- amorphous Si3N4 with 4.3 NH2 and 4.3 NH per nm², reaction N-H* + MoO2Cl2 → N-MoO2Cl* + HCl at a full inhibitor layer of butanoic acid (bound by nPrCOOH + NH2* → C4H7O2* + NH3; 4.3 per nm²), less one molecule per cell,, 1.16 nm² cell, gas at 10 Pa: transition-state theory on HSE06-D3(BJ)//r2SCAN+rVV10 (remark: not checked against measurements; its edge-sharing tetrahedra may be unusually reactive; one patch of a glass that a learned potential made; the slab has a lower form; with estimated vibrations) Arrhenius activation energy E_a with the adsorbed state as initial state, T = 400 °C 1.36 eV, log10(k/s⁻¹) from the adsorbed state at 400 °C 3.1, log10 of the backward rate constant (s⁻¹) at 400 °C 10.5, log10 of the fraction of impinging molecules that react at 400 °C -8.1